Simulation summary

formula & symmetry & system & method & remark & common logarithm of the vacancy content per matrix atom that puts half of the P in P–vacancy complexes at 100 °C & common logarithm of the vacancy content per matrix atom that puts half of the P in P–vacancy complexes at 400 °C & common logarithm of the vacancy content per matrix atom that puts half of the P in P–vacancy complexes at 800 °C \\
\hline
intermetallic Ni₂Al₃ & P3̄m1, #164 & P at a vacancy trap on the Al sublattice, energetically most favorable Al site & DFT (r2SCAN) & not checked against measurements; includes the vacancy's move to another kind of site & -49.8 & -27.9 & -17.6 \\
TaC (tantalum carbide) & Fm3̄m, #225 & P at a vacancy trap on the Ta sublattice & RPBE on rescaled r²SCAN geometries & not checked against measurements; the small cell strains the interstitial, raising its energy & -79.1 & -44.0 & -27.7 \\
TaSi₂ (tantalum disilicide) & P6₂22, #180 & P at a vacancy trap on the Si sublattice & r²SCAN+rVV10 on rescaled r²SCAN geometries & not checked against measurements & -83.8 & -46.8 & -29.7 \\